Calculated properties

Within r2SCAN, SnRuMg$_2$ (P6$_3$/mmc) is found to have a width of hyperbolic range of 0.00 eV and a mean interband ε2 from 800 to 2500 nm of 24.

Al$_2$Pd$_8$Ti (Immm) was studied in r2SCAN, where its field gradient Vzz (Ti) equals 0.59 ×10²¹ V/m², its field gradient's asymmetry (Ti) equals 0.05, its quadrupole coupling size (Ti) equals 3.50 MHz, its highest NQR line (Ti) equals 0.750 MHz, its field gradient Vzz (Al) equals 0.87 ×10²¹ V/m² and its field gradient's asymmetry (Al) equals 0.59.